First-principles data

compound  symmetry  system  theory  remark  mean outward shift of the defect site's first shell of neighbours [Å]  largest shift of a host atom [Å]
WMoS2Te2  P3m1  neutral Mo vacancy, 24-atom cell  PBE+D3(BJ)  -  -0.059  0.141
Al2As3In3P2  Cm, no. 8  neutral arsenic vacancy (site 2 of 3), 30-atom supercell  r²SCAN  -  -0.166  0.690
Hf3S5Se3Zr  Pm, no. 6  neutral sulfur vacancy (site 4 of 5), 36-atom supercell  r²SCAN+D3(BJ)  -  0.365  0.388
BiILaNa  P4/mmm, no. 123  neutral iodine on the bismuth site, 32-atom supercell  GGA-PBE  -  0.167  0.204
LiNO3  R-3c, no. 167  neutral lithium vacancy, 30-atom supercell  r²SCAN  -  0.092  0.127
HgKSb  P63/mmc, no. 194  neutral mercury on the antimony site, 24-atom supercell  GGA-PBEsol  -  0.021  0.053
Ti3CoAl4  P3m1  neutral Ti vacancy (site 2 of 3), 32-atom cell  GGA-PBEsol  -  -0.030  0.486
MgZn4O5  Cm  neutral Zn vacancy (site 3 of 4), 30-atom cell  r²SCAN  -  0.209  0.225
CTi  R-3m, no. 166  neutral carbon vacancy, (111)-oriented, in-plane biaxial strain of +3%, supercell size 32 atoms  GGA-PBEsol  -  0.094  0.095
O3-NaCrO2  R-3m  neutral Na vacancy, 28-atom cell  r²SCAN  not the ground state  0.052  0.085
MoO6W  P4mm, no. 99  neutral molybdenum vacancy, 32-atom supercell  GGA-PBE  -  -0.395  1.719
Al2GaIn2P5  I-4m2, no. 119  neutral phosphorus vacancy (next to 4 Al), 30-atom supercell  GGA-PBEsol  -  -0.195  0.221
N8Nb7Ti  Pmm2, no. 25  neutral nitrogen vacancy (site 1 of 4), 32-atom supercell  r²SCAN  -  0.013  0.039
Be3O4Sr  P-62c, no. 190  neutral oxygen vacancy (5-fold site), 48-atom supercell  GGA-PBE  -  0.021  0.053
BaHg  Pm-3m, no. 221  neutral barium vacancy, 32-atom supercell  GGA-PBEsol  -  0.130  0.164
SeTeV  P-6m2, no. 187  neutral tellurium on the selenium site, 24-atom supercell  PBE+D3(BJ)  -  0.069  0.069